Simulation summary

When [Mn(H2O)6]³⁺(aq) + C2O4²⁻(aq) ⇌ [Mn(C2O4)(H2O)4]⁺(aq) + 2 H2O (ligand, in any protonation state: oxalate) is calculated with ωB97M-V/SMD//B3LYP-D4 with 12 explicit outer waters (remark: this method missed its lab check; the method's mean absolute error on like measurements is 2.5 log units), the decadic logarithm of the complexation constant at 25 °C is 13.8 and the standard Gibbs free energy of reaction at 25 °C is -78.5 kJ mol⁻¹.

We ran r²SCAN-D4/SMD//B3LYP-D4 with no outer waters on the binding of C6H4O2²⁻ to [Mn(C6H4O2)(H2O)4] in water to give [Mn(C6H4O2)2(H2O)]²⁻ and 3 H2O (ligand, in any protonation state: catecholate) (remark: the same calculation in ωB97M-V/SMD missed its lab check; the method's mean absolute error on like measurements is 10.1 log units) and found that its decadic logarithm of the complexation constant at 25 °C is 16.3.

We ran ωB97M-V/SMD//B3LYP-D4 with no outer waters on the ligand-exchange equilibrium [Hg(C2H3N3)(H2O)5]²⁺ + C2H3N3 ⇌ [Hg(C2H3N3)2(H2O)3]²⁺ + 2 H2O in water (ligand, in any protonation state: 1,2,4-triazole) (remark: this method missed its lab check; the method's mean absolute error on like measurements is 9.3 log units; a structure keeps a stray imaginary mode) and found that its decadic logarithm of the complexation constant at 25 °C is 5.9 and its standard Gibbs free energy of reaction at 25 °C is -33.7 kJ mol⁻¹.

We ran PBE0-D3(BJ)/SMD//B3LYP-D4 with 12 explicit outer waters on the aqueous equilibrium [Zn(H2O)6]²⁺ + C2H6O7P2²⁻ ⇌ [Zn(C2H6O7P2)(H2O)4] + 2 H2O (ligand, in any protonation state: 1-hydroxyethane-1,1-diphosphonate) (remark: the same calculation in ωB97M-V/SMD missed its lab check; the method's mean absolute error on like measurements is 3.3 log units) and found that its decadic logarithm of the complexation constant at 25 °C is 7.3.

We ran PBE0-D3(BJ)/SMD//B3LYP-D4 with 12 explicit outer waters on [Ga(H2O)6]³⁺(aq) + C7H4O3²⁻(aq) ⇌ [Ga(C7H4O3)(H2O)4]⁺(aq) + 2 H2O (ligand, in any protonation state: salicylate) (remark: the same calculation in ωB97M-V/SMD missed its lab check; the method's mean absolute error on like measurements is 3.3 log units) and found that its decadic logarithm of the complexation constant at 25 °C is 17.7.

We ran PBE0-D3(BJ)/SMD//B3LYP-D4 with 12 explicit outer waters on the ligand exchange [Bi(H2PO4)(H2O)7]²⁺ + H2PO4⁻ ⇄ [Bi(H2PO4)2(H2O)4]⁺ + 3 H2O in aqueous medium (ligand, in any protonation state: phosphate) (remark: the same calculation in ωB97M-V/SMD missed its lab check; the method's mean absolute error on like measurements is 3.3 log units) and found that its decadic logarithm of the complexation constant at 25 °C is 4.2.

We ran ωB97M-V/C-PCM//B3LYP-D4 with no outer waters on the aqueous equilibrium [Co(H2O)6]²⁺ + C7H5N2⁻ ⇌ [Co(C7H6N2)(OH)(H2O)3]⁺ + 2 H2O (ligand, in any protonation state: benzimidazole) (remark: the same calculation in ωB97M-V/SMD missed its lab check) and found that its decadic logarithm of the complexation constant at 25 °C is 11.8.

When [Ir(H2O)6]³⁺(aq) + C3H2O4²⁻(aq) ⇌ [Ir(C3H2O4)(H2O)4]⁺(aq) + 2 H2O (ligand, in any protonation state: malonate) is calculated with PBE0-D3(BJ)/SMD//B3LYP-D4 with no outer waters (remark: the same calculation in ωB97M-V/SMD missed its lab check; the method's mean absolute error on like measurements is 10.0 log units), the decadic logarithm of the complexation constant at 25 °C is 28.0.

When the ligand-exchange equilibrium [Cu(H2O)6]²⁺ + C10H8N2 ⇌ [Cu(C10H8N2)(H2O)4]²⁺ + 2 H2O in water (ligand, in any protonation state: 2,2′-bipyridine) is calculated with ωB97M-V/C-PCM//B3LYP-D4 with no outer waters (remark: the same calculation in ωB97M-V/SMD missed its lab check), the decadic logarithm of the complexation constant at 25 °C is 18.1.

We ran LC-ωPBE-D3(BJ)/SMD//B3LYP-D4 with no outer waters on the displacement of one H2O from [Co(H3SiO4)(H2O)5]²⁺(aq) by H3SiO4⁻(aq) to form [Co(H3SiO4)2(H2O)4]⁺(aq) (ligand, in any protonation state: silicate) (remark: the same calculation in ωB97M-V/SMD missed its lab check; the method's mean absolute error on like measurements is 10.4 log units) and found that its decadic logarithm of the complexation constant at 25 °C is 17.6.

We ran r²SCAN-D4/SMD//B3LYP-D4 with 12 explicit outer waters on the aqueous equilibrium [Mn(C3H4N2)(H2O)5]²⁺ + C3H4N2 ⇌ [Mn(C3H4N2)2(H2O)4]²⁺ + H2O (ligand, in any protonation state: imidazole) (remark: the same calculation in ωB97M-V/SMD missed its lab check; the method's mean absolute error on like measurements is 2.9 log units) and found that its decadic logarithm of the complexation constant at 25 °C is 2.7.

We ran PBE0-D3(BJ)/SMD//B3LYP-D4 with 12 explicit outer waters on [Ti(H2O)6]³⁺(aq) + C2O4²⁻(aq) ⇌ [Ti(C2O4)(H2O)4]⁺(aq) + 2 H2O (ligand, in any protonation state: oxalate) (remark: the same calculation in ωB97M-V/SMD missed its lab check; the method's mean absolute error on like measurements is 3.3 log units) and found that its decadic logarithm of the complexation constant at 25 °C is 10.4.

When [Y(C2O4)(H2O)7]⁺(aq) + C2O4²⁻(aq) ⇌ [Y(C2O4)2(H2O)4]⁻(aq) + 3 H2O (ligand, in any protonation state: oxalate) is calculated with r²SCAN-D4/SMD//B3LYP-D4 with 12 explicit outer waters (remark: the same calculation in ωB97M-V/SMD missed its lab check; the method's mean absolute error on like measurements is 2.9 log units), the decadic logarithm of the complexation constant at 25 °C is 6.6.

We ran LC-ωPBE-D3(BJ)/SMD//B3LYP-D4 with no outer waters on the aqueous equilibrium [Ce(H2O)9]⁴⁺ + C2H4O7P2⁴⁻ ⇌ [Ce(C2H5O7P2)(OH)(H2O)4] + 4 H2O (ligand, in any protonation state: 1-hydroxyethane-1,1-diphosphonate) (remark: the same calculation in ωB97M-V/SMD missed its lab check; the method's mean absolute error on like measurements is 10.4 log units) and found that its decadic logarithm of the complexation constant at 25 °C is 64.2.

When the ligand exchange [Co(C2H4NO2)(H2O)4]²⁺ + C2H4NO2⁻ ⇄ [Co(C2H4NO2)2(H2O)2]⁺ + 2 H2O in aqueous medium (ligand, in any protonation state: glycinate) is calculated with ωB97M-V/C-PCM//B3LYP-D4 with no outer waters (remark: the same calculation in ωB97M-V/SMD missed its lab check), the decadic logarithm of the complexation constant at 25 °C is 31.8.

When [Co(H2O)6]³⁺(aq) + C3H3N2⁻(aq) ⇌ [Co(C3H4N2)(OH)(H2O)4]²⁺(aq) + H2O (ligand, in any protonation state: imidazole) is calculated with PBE0-D3(BJ)/SMD//B3LYP-D4 with 12 explicit outer waters (remark: the same calculation in ωB97M-V/SMD missed its lab check; the method's mean absolute error on like measurements is 3.3 log units), the decadic logarithm of the complexation constant at 25 °C is 22.5.

When the association of the [Ge(H2O)4]²⁺ and C6H5O7³⁻ ions in water to form [Ge(C6H5O7)]⁻ with loss of 4 H2O (ligand, in any protonation state: citrate) is calculated with LC-ωPBE-D3(BJ)/SMD//B3LYP-D4 with no outer waters (remark: the same calculation in ωB97M-V/SMD missed its lab check; the method's mean absolute error on like measurements is 10.4 log units), the decadic logarithm of the complexation constant at 25 °C is 46.6.